Computed values

Na8GeAs4 [Fd-3m], Mg on Na's site, site 16c at 0 0 0 / r2SCAN with HSE06 band edges / charge-state transition level (+/0) referenced to the VBM: 0.69 eV / charge-state transition level (+/0) under the CBM: 0.02 eV
monoclinic hafnium oxide, Ca–Al complex (Ca_Hf–Al_Hf) / HSE06 (remark: the host may rearrange around Al_Hf–Ca_Hf(-1)) / charge-state transition level (−/3−) referenced to the VBM: 1.90 eV / charge-state transition level (−/3−) under the CBM: 3.78 eV
calcium metagermanate perovskite [Pnma], Tm substituting for Ca (Tm_Ca) / r2SCAN with HSE06 band edges (remark: 4f levels left out) / charge-state transition level (+/0) referenced to the VBM: 3.86 eV / charge-state transition level (+/0) under the CBM: 0.02 eV
CaBi2Ta2O9 [Cmc21], Ti on Ta's site / HSE06 / charge-state transition level (+/−) referenced to the VBM: 0.89 eV / charge-state transition level (+/−) under the CBM: 3.36 eV / charge-state transition level (−/2−) referenced to the VBM: 3.94 eV / charge-state transition level (−/2−) under the CBM: 0.32 eV